Calculations on clinopyroxene CaMgGe₂O₆ with DD-r2SCANH with spin-orbit coupling yield an excess of the least direct gap over the band gap by DD-r2SCANH of 0.11 eV.

With DD-r2SCANH with spin-orbit coupling, we obtain for Cs₂HfI₆ (Fm3̄m, cubic) an excess of the least direct gap over the band gap by DD-r2SCANH of 0.00 eV.

Calculations on K2BaSnTe4 (I-42m) with DD-r2SCANH with spin-orbit coupling yield an excess of the least direct gap over the band gap by DD-r2SCANH of 0.03 eV.

Calculations on Tl₃TaSe₄ (I4̄3m, cubic) with DD-r2SCANH with spin-orbit coupling yield an excess of the least direct gap over the band gap by DD-r2SCANH of 0.11 eV.